Computed values

* hydroxylated α-Al2O3(0001), with 15.3 bridging OH per nm², C atom (bonded to 3 H and C; one of 3 alike) of intact adsorbed InEt3, coverage 0.73 per nm²: PBEsol ΔSCF on r2SCAN+rVV10 geometries (remark: not checked against measurements) core-level C 1s binding-energy shift (relative to C bonded to 3 H and C in gaseous InEt3) -1.36 eV